Computed values

Q: What does r²SCAN give for Na<sub>2</sub>S<sub>5</sub> (C2/m, No. 12) (remark: doubtful: two programs disagree under PBEsol)?
A: The electron effective mass is 0.83 m_e.

Task: estimate the PBEsol result for ScSi<sub>2</sub>NbO<sub>8</sub> (I-4, No. 82) (remark: doubtful).
Answer: electron effective mass 9.19 m_e